DFT (r2SCAN) gives a defect pair of interstitial H and a Ti substitutional on Hf in monoclinic HfO2 [P2_1/c] (spin state with total moment 0 μB for defect charge +1 and 1 μB for defect charge 0, metastable form of the defect at charge +1) (remark: such values missed their lab check) a relaxation energy (charge +1, from the geometry of charge 0) of 0.92 eV, a Huang Rhys factor (charge +1, from the geometry of charge 0) of 17, an effective phonon energy (charge +1, along the +1/0 configuration coordinate) of 46 meV, a relaxation energy (charge 0, from the geometry of charge +1) of 0.92 eV, a Huang Rhys factor (charge 0, from the geometry of charge +1) of 18 and an effective phonon energy (charge 0, along the +1/0 configuration coordinate) of 44 meV.
r2SCAN+rVV10 on r2SCAN geometries predicts that one impact of a neutral 50 eV Ar atom on rearranged form of amorphous SiO2 with F (incident along the normal, on a line that passes 0.56 Å from F 1.4 Å below the top and 0.92 Å from Si 2.3 Å below the top, slab at 0 K, at the moment of the greatest force on the projectile) (remark: not checked against measurements; one trajectory, not a mean; a learned potential made the glass) has a potential energy (relative to the slab at rest and the projectile far away) of 15.71 eV.
r2SCAN molecular dynamics gives the recoil ejection of SiCl from the surface of Si(100)-(2×1), with one Cl on each dimer atom (kick 50° from the outward normal at a random open azimuth to the group SiCl as a whole, which has 3 Si-Si bonds to the surface and whose Si lies 1.94 Å below the highest atom, 1.18 nm² cell at 0 K, one trajectory after a recoil of 8.587 eV, the departing fragment being the kicked atoms with any ligands that hung on them, less any that have broken away) (remark: may be off, as the trajectory didn't conserve energy well) a magnetic moment within the departing fragment's atomic spheres (at 17.38 fs) of 0.00 μB, a magnetic moment within the departing fragment's atomic spheres (at 38.41 fs) of 0.00 μB, a magnetic moment within the departing fragment's atomic spheres (at 80.35 fs) of 0.00 μB, a magnetic moment within the departing fragment's atomic spheres (at 148.12 fs) of 0.00 μB, a magnetic moment within the departing fragment's atomic spheres (at 271.34 fs) of 0.14 μB and a magnetic moment within the departing fragment's atomic spheres (at 501.87 fs) of 0.01 μB.
LAK on r2SCAN geometries gives an O atom (bonded to 1 In and 3 Ga; 3.88 Å from the defect) at an O vacancy (charge 0; the missing O was bonded to 1 In and 2 Ga; nearest metals Ga at 1.6 Å, In at 1.7 Å, Ga at 2.2 Å, Zn at 2.9 Å and In at 3.1 Å) in amorphous In-Ga-Zn oxide (In:Ga:Zn = 2:3:1) (remark: such values missed their lab check; a learned potential made the glass) a quadrupole coupling C_Q of ¹⁷O of -1.71 MHz.